Calculated properties

a single Mg adatom at an A step (with a square microfacet) of Au(111) was studied in r²SCAN+rVV10 (remark: the adatom is metastable, as it's lower once it enters or rearranges the surface), where its nearest-neighbor Au distance at the step foot equals 2.65 Å, its Bader atomic charge at the step foot equals 1.53 e and its absolute Hirshfeld spin moment at the foot of the step equals 0.00 μ_B.